DFT results

Crystal, System, Method, Remark, Result
amorphous InGaZnO_x (In/Ga/Zn molar ratio 1/1/4), "Zn atom (neighbours O at 1.91, 1.96 and 2.02 Å; H at 1.65 Å; nearest metal Zn at 3.01 Å; 1.65 Å from the defect) at an O vacancy holding two H (charge 0; as two H on metals; the missing O was bonded to 4 Zn; nearest metals Zn at 1.9 Å, Zn at 2.0 Å, Zn at 2.1 Å, Zn at 2.1 Å and Zn at 3.7 Å)", LAK on r2SCAN geometries, such values missed their lab check; a learned potential made the glass; includes a lasting rearrangement of the glass, C_Q(⁶⁷Zn) -13.4 MHz; quadrupolar asymmetry parameter ηQ 0.32
amorphous In-Ga-Zn oxide (In:Ga:Zn = 4:1:1), "Zn atom (bonded to 3 O; to 4 O without the defect; 1.71 Å from the defect) at an O vacancy holding one H (charge -1; as H on metal; the missing O was bonded to 1 In and 2 Ga; nearest metals Zn at 1.7 Å, In at 1.8 Å, In at 2.3 Å, In at 2.4 Å and Ga at 3.5 Å)", LAK on r2SCAN geometries, "such values missed their lab check; a learned potential made the glass; metals trap two of the electrons, and in HSE06 such forms are almost never as stable as charge +1", C_Q(⁶⁷Zn) -14.5 MHz